Computed values

* orthorhombic AgMgO2 [Cmmm], (010) face, terminated by O over 2 Ag: DFT (r2SCAN) work function 6.02 eV